gas-phase protolysis MoCp2Cl2 + HI → MoCpCl2I + CpH by r²SCAN-D4//ωB97X-D3(BJ) (remark: the same calculation in ωB97M-V missed its lab check on activation energies) → transition-state enthalpy at 298 K (relative to the separated reactants, singlet path, step 2 of 2) 90.5 kJ/mol
gas-phase ligand exchange Ni(CH2CHCH2)Cp + Al(C2H5)3 → Ni(C2H5)Cp + Al(CH2CHCH2)(C2H5)2 by PW6B95-D3(BJ)//ωB97X-D3(BJ) (remark: not checked against measurements; spin-contaminated) → transition-state enthalpy at 298 K (relative to the separated reactants, singlet path, step 2 of 2) 67.2 kJ/mol
exchange reaction W(CH3)3Br2(g) + Al(CH3)3(g) → W(CH3)4Br(g) + Al(CH3)2Br(g) by PBE0-D3(BJ)//ωB97X-D3(BJ) (remark: not checked against measurements; strong spin-orbit coupling is left out) → transition-state enthalpy at 298 K (relative to the separated reactants, doublet path, step 1 of 2) -12.4 kJ/mol
exchange reaction MoOF4(g) + TiCl4(g) → MoOClF3(g) + TiCl3F(g) by r²SCAN-D4//ωB97X-D3(BJ) (remark: not checked against measurements; part of the path wasn't followed, so the barrier may be higher) → transition-state enthalpy at 298 K (relative to the separated reactants, singlet path) 20.2 kJ/mol
gas-phase proton-transfer reaction Rh(NH2)2Cl + NH3 → Rh(NH2)3 + HCl by r²SCAN-D4//ωB97X-D3(BJ) (remark: the same calculation in ωB97M-V missed its lab check on activation energies; DFT didn't confirm the whole path; the saddle lies below the separated products; part of the path wasn't followed, so the barrier may be higher) → transition-state enthalpy at 298 K (relative to the separated reactants, singlet path) 32.3 kJ/mol
the gas-phase protolysis NbI5 + HN(CH3)2 → Nb(N(CH3)2)I4 + HI by ωB97M-V//ωB97X-D3(BJ) (remark: this method missed its lab check on activation energies; one step's saddle wasn't found in DFT) → transition-state enthalpy at 298 K (relative to the separated reactants, singlet path, step 2 of 2) 10.3 kJ/mol
exchange reaction ReF6(g) + AlI3(g) → ReF5I(g) + AlFI2(g) by PW6B95-D3(BJ)//ωB97X-D3(BJ) (remark: not checked against measurements; strong spin-orbit coupling is left out) → transition-state enthalpy at 298 K (relative to the separated reactants, doublet path, step 2 of 2) -25.2 kJ/mol
gas-phase oxygen transfer Ir(hfac)(CO)2 + N2O → IrO(hfac)(CO)2 + N2, hfac: hexafluoroacetylacetonate by PW6B95-D3(BJ)//ωB97X-D3(BJ) (remark: the same calculation in ωB97M-V missed its lab check on activation energies; a far lower saddle may exist) → transition-state enthalpy at 298 K (relative to the separated reactants, singlet path, step 1 of 2) 185.8 kJ/mol
gas-phase reaction Ir(hfac)(CO)2 + N2H4 → Ir(NH2NH)(CO)2 + Hhfac, Hhfac: hexafluoroacetylacetone (enol), hfac: hexafluoroacetylacetonate by PW6B95-D3(BJ)//ωB97X-D3(BJ) (remark: the same calculation in ωB97M-V missed its lab check on activation energies) → transition-state enthalpy at 298 K (relative to the separated reactants, singlet path, step 1 of 2) 46.0 kJ/mol